Calculated properties

formula, space group, functional, elastic Debye temperature [K]
monoclinic Cu₂CdSnS₂Se₂, "C2, monoclinic", PET-OMat-S (machine-learned potential), 238.8
orthorhombic Ni₃Cu₂Ge, "Cmmm, orthorhombic", PBEsol, 426.8
orthorhombic Pt₅Ga, "Cmmm, orthorhombic", PBEsol, 260.7
orthorhombic Nb₅Pb, "Cmmm, orthorhombic", PBEsol, 294.2
Sc2IrAg, P4/mmm, HSE06, 314.2
orthorhombic Sr₂Mg₃O₅, "Immm, orthorhombic", r2SCAN, 568.4
trigonal SrSnTeO₆, "P312, trigonal", vdW-DF2, 386.0
rhombohedral BaPdCuGa, "R3m, rhombohedral", HSE06, 198.8